First-principles data

C16H19NO3 (P-1, no. 2) by r²SCAN+rVV10 shifted to the HSE06 gap => RI at 589 nm (vibration direction 53° from b) 1.60, RI at 589 nm (vibration direction 37° from b) 1.73, refractive index for 589 nm light polarised at an angle of 11° to the a-axis 1.80
potassium ferrite (Pbca, no. 61) by r²SCAN+U shifted to the HSE06 gap => n(0) 1.83, optical dielectric constant 3.36, refractive index n (λ = 589 nm) 1.88, Δn(λ → ∞) 0.008, birefringence Δn at 589 nm 0.009, reciprocal dispersive power 22